{"formula": "cubic Ni8Co15B6", "sg": "Fm-3m", "xc": "r2SCAN", "calculated band gap [eV]": 0.00}
{"formula": "LaThN2", "sg": "Pmmn", "xc": "r2SCAN", "density [g/cm³]": 9.26, "energy above competing phases [meV/atom]": 12, "cohesive energy [eV/atom]": 6.55, "states at Fermi level [per eV per atom]": 0.29}
{"formula": "Tm3B2N4", "sg": "Immm", "case": "(110) surface", "xc": "RPBE", "barrier to splitting gaseous NH3 in RPBE [eV]": 0.00, "barrier to splitting adsorbed NH3 in RPBE [eV]": 0.41, "transition-state energy for splitting NH3 in RPBE [eV]": -0.48, "adsorption energy of whole NH3 in RPBE [eV]": -0.89, "energy of NH3's fragments side by side in RPBE [eV]": -1.98}
{"formula": "Pd on Pd(100) at −2% strain, at 450 K and 0.1 ML/s", "xc": "PBE", "terrace barrier [eV]": 0.703}
{"formula": "orthorhombic BaSi2O2N2", "sg": "Cmc21", "xc": "r2SCAN", "calculated band gap [eV]": 3.53, "experiment": "BaSi2O2N2 (phase not stated): band gap 6.6 eV"}
{"formula": "cubic Ni2Sr", "sg": "Fd-3m", "xc": "r2SCAN", "energy of formation [eV per atom]": 0.10}
{"formula": "rhombohedral In2Nb2C", "sg": "R-3m", "xc": "r2SCAN", "energy of formation [eV per atom]": -0.42}
{"formula": "CF2I(CH3) system under study", "xc": "VASP (PBE-MBD)", "lattice energy [kJ/mol]": 41.4, "density [g/cm³]": 2.59}
{"formula": "Ru: the Ru(0001) surface with 1 C, 2 N and 2 H added, structure d16dcc", "xc": "Our DFT code (PBEsol)", "energy from the start [eV]": -3.68}
{"formula": "orthorhombic SnInNaO4", "sg": "Pnma", "xc": "r²SCAN+rVV10", "remark": "or more", "hole mass in the heaviest direction [mₑ]": 50}
{"formula": "Sr2NiWO6", "sg": "I4/m", "case": "neutral O vacancy, O-rich", "xc": "r²SCAN+U", "defect formation energy [eV]": 5.69}
{"formula": "ThCr2Si2-type Co2PrP2", "xc": "r2SCAN", "remark": "4f levels left out", "calculated band gap [eV]": 0.00}
{"formula": "Cs2ZnI4", "sg": "P21/m", "xc": "r²SCAN+rVV10", "energy of formation [eV per atom]": -1.36}
{"formula": "K2CuVSe4", "sg": "Fddd", "xc": "DD-r²SCANH with spin-orbit coupling", "calculated band gap [eV]": 2.27}
{"formula": "TaSbO5", "sg": "P-1", "case": "(11-1) surface", "xc": "r2SCAN", "surface energy [J/m²]": 1.23}
{"formula": "Tl3AlSe4", "sg": "I-42m", "xc": "r²SCAN+rVV10", "density [g/cm³]": 7.29, "energy above competing phases [meV/atom]": 6, "cohesive energy [eV/atom]": 3.32}
{"formula": "tetragonal WSi2", "sg": "I4/mmm", "case": "(110) surface", "xc": "learned potential, on a structure that it relaxed and DFT didn't", "adsorption energy of N by a learned potential, which relaxed the structure [eV]": -1.03, "adsorption energy of O by a learned potential, which relaxed the structure [eV]": -0.73, "adsorption energy of N less that of O by a learned potential, which relaxed the structure [eV]": -0.30}
{"formula": "BaAlSiH", "sg": "P3m1", "case": "(11-20) surface", "xc": "r²SCAN+rVV10", "ionization potential [eV]": 3.75}
{"formula": "tetragonal ZrGdP", "sg": "I4/mmm", "xc": "r2SCAN", "volume [Å³ per atom]": 21.3}
{"formula": "orthorhombic ZrY2Se5", "sg": "Pnma", "xc": "r2SCAN", "net moment [μB per atom]": 0.00}
{"formula": "NV defect in diamond (charge state −1, back Si, 2% C-13, 2.5% Si-29)", "xc": "VASP (PBE) and PyCCE", "nuclear memories per centre": 0.588, "Ramsey time T2* [µs]": 1.40, "Hahn-echo time T2 [ms]": 0.507}
{"formula": "1200 °C-grown Si with 10^20.42/cm³ B doping", "xc": "VASP (PBEsol)", "log10 of the holes per cm³": 20.42, "acceptor level [eV]": 0.0263, "supersaturation [eV]": 0.0855}
{"formula": "KCl3", "sg": "Pa-3", "xc": "r²SCAN+rVV10", "density [g/cm³]": 2.15, "cohesive energy [eV/atom]": 2.48}
{"formula": "orthorhombic PdNiLa2", "sg": "Amm2", "xc": "r2SCAN", "net moment [μB per atom]": 0.00}